First-principles data

In3GaTe4 [Pmmm] by PET-OMAD-S (machine-learned potential) (remark: without LO-TO splitting) → highest zone-center phonon frequency 124 cm-1
TaPtSi [Cmcm] by PET-OMat-S (machine-learned potential) → lowest optical phonon at the zone centre (negative if imaginary) 34.32 cm⁻¹
MgTaOs2 [P4/mmm] by PBEsol+SOC → bulk modulus 210 GPa
Sr2VO4 [I4/mmm], on the lattice of Sr2SiO4 by r2SCAN → mean distance to the nearest neighbour 2.031 Å, mean distance from the V site to its 6 nearest neighbours 1.890 Å
In3AlN2As2 [P3m1] by r2SCAN → formation energy -0.06 eV/atom
C4H4TlI3N2 [P-1], at 2 GPa by r²SCAN+D3(BJ) → volume 17.8 Å³/atom
NaIn2Br3 [Immm], Immm order by HSE06 → calculated band gap 2.32 eV
Hf5AgIn4 [P4/mmm] by r²SCAN+rVV10 → density of states within about 0.2 eV of the Fermi level 0.558 states/eV per atom
Mg3CrO6 [R3] by PBEsol (remark: without LO-TO splitting) → highest zone-center phonon frequency 749 cm-1
ScTi3N4 [P63/mmc] by HSE06 → calculated band gap 0.00 eV
Ga5Al2P3Sb4 [R3m] by vdW-DF2 → formation energy -0.29 eV/atom
Hf8Co4As3P [Cm] by PET-OMat-S (machine-learned potential) (remark: without LO-TO splitting) → highest zone-center phonon frequency 313 cm-1
Zr2PtPd3Si4 [P-4m2] by PBEsol → volume 15.8 Å³/atom
Co7CuN2 [P4/mmm] by PBEsol → net magnetic moment 1.00 μB/atom
C12H8N2O4 [P-1], at 1 GPa by r²SCAN+D3(BJ) → mean electron effective mass 0.94 m_e
Sc3YN2 [P63/mmc], at 6 GPa by r2SCAN → change in volume -5.539 %
LiPS [P21/m] by r²SCAN+rVV10 (remark: doubtful: it relaxed to a cell whose proportions differ from the given one's by over 8%) → formation energy -0.79 eV/atom
CoNi5S8 [F-43m] by mBEEF → density of states within about 0.4 eV of the Fermi level 0.512 states/eV per atom
HfPd4Zn [F-43m] by PET-OMat-S (machine-learned potential) → formation energy -0.41 eV/atom
BaReF6 [R-3m] by SevenNet-0 (machine-learned potential) → elastic constant C44 12.80 GPa, Poisson's ratio (Hill average) 0.393, longitudinal speed of sound in a polycrystal 3.278 km/s, transverse speed of sound in a polycrystal 1.374 km/s, elastic Debye temperature 185.6 K
VRh3 [Pm-3m] by PET-OMat-S (machine-learned potential) → shear modulus (Hill average) 151.7 GPa, Young's modulus (Hill average) 377.2 GPa, elastic constant C11 388.0 GPa, elastic constant C12 173.7 GPa, elastic constant C44 191.4 GPa, Poisson's ratio (Hill average) 0.244
gold trichloride [P21/c], +4.5% shear strain between [001] and [010] by M08-HX → onset of strong absorption (10 per μm) 5.455 eV, reflectance at 589 nm 10.21 %, refractive index at 589 nm 1.939, extinction coefficient at 589 nm 0.000, refractive index at 193 nm 1.674, extinction coefficient at 193 nm 0.958
CaAuAs [I41md] by PBEsol → calculated band gap 0.00 eV
Sr2Y2O2S3 [C2/m] by r2SCAN → density 3.951 g/cm³, mean distance to the nearest neighbour 2.381 Å, lattice constant a 12.98 Å, lattice constant b 3.971 Å, lattice constant c 9.791 Å, β of the conventional cell 126.7 °